First-principles data

Cu [Fm3̄m], hydrogen atoms inserted at random interstitial positions, c = 12.0/100 per lattice site, no phonons, direction-averaged
functional: r²SCAN + Kubo-Greenwood on PBEsol geometries
remark: not checked against measurements
electrical resistivity in the T → 0 limit: 14.8 μΩ·cm
residual electrical resistivity normalized by defect concentration: 1.2 μΩ cm per % of sites